Calculated properties

crystal	space group	method	E_form [eV atom⁻¹]
SrSn2Ge2	P-3m1	WC	-0.33